DFT results

Ca3AsP2 (space group P-62m), neutral Ca-on-As antisite, 36-atom cell by DD-r2SCANH (remark: doubtful) => net magnetic moment of the simulation cell (spin only) 1 μB
MgCd2Se3 (space group P-3m1), (10-10) surface, 13.7 Å film by LDA => calculated smallest valence-to-conduction band gap at the same k-point 0.539 eV
γ-TiAl (space group P4/mmm), Ba substituting for Ti, 1 in 16 by PBEsol => electronic DOS in a window of about ±0.4 eV centered on the Fermi energy 0.909 states/eV per atom
(110) YZr₂Ga surface (space group Cmcm, No. 63), 4.2 Å film by PET-OMAD-S (machine-learned potential) => surface energy γ 1.58 J/m^2
V3Te4Se2 (space group Cm) by MACE-MPA-0 (machine-learned potential) (remark: doubtful: it includes the strain energy of another functional's geometry) => excess enthalpy over a mechanical mixture of C2/m VTe₂ and C2/m VSe₂ -1.165 meV atom⁻¹
Li₄Ba₂AsP₃ (space group Amm2, No. 38) by PET-OMAD-S (machine-learned potential) => mean atomic volume 19.9 A^3/atom
BiSb3Te6 (space group Pm) by rev-vdW-DF2 => mean atomic volume 33.7 A^3/atom
Cu₃SbSe₄ (space group Pmn2₁, No. 31), Bi_Se (site 1 of 3), 1 in 16 by PET-OMAD-S (machine-learned potential) => substitution energy E_sub 0.98 eV
TiMnPd₁₄ (space group P4/mmm, No. 123), V_Pd (q = 0) (site 2 of 5), 32-atom cell by r²SCAN => electronic DOS in a window of about ±0.4 eV centered on the Fermi energy 0.976 states/eV per atom, spin polarization near the Fermi level -10.81 %, net magnetic moment of the simulation cell (spin only) 11.47 μB, highest spin magnetic moment among all atomic sites 4.241 μB
(110) V₄CrCo surface (space group P4/mmm, No. 123), 6.1 Å film by r²SCAN (remark: doubtful) => electronic DOS in a window of about ±0.2 eV centered on the Fermi energy 0.832 states/eV per atom, spin polarization near the Fermi level 8.23 %, highest spin magnetic moment among all atomic sites 2.702 μB
15R-SiC (space group R3m), Cd substituting for Si (site 5 of 5), 1 in 35 by DD-RSH-CAM => net magnetic moment of the simulation cell (spin only) 2 μB
V2FePt3, (010) film, about 11 Å thick ({110} on the underlying tetragonal axes) by PBEsol (remark: not the ground state; doubtful: a reported test of magnetic order or of stability may not show what is said of it) => magnetic moment 0.10 Bohr magnetons per atom
VCr₃ (space group P4/mmm, No. 123), Mo_V, 1 in 8 by HSE06 => electronic DOS in a window of about ±0.4 eV centered on the Fermi energy 0.428 states/eV per atom
Ga2Al2Te5Se (space group P1) by r²SCAN => mean atomic volume 31.0 A^3/atom
Ti3Ru2Sn3 (space group P-62m), (10-10) surface, 12.6 Å film by AM05 => calculated band gap 0.00 eV
SrV₃O₈ (space group C2/m, No. 12) by HISS => highest spin magnetic moment among all atomic sites 0.842 μB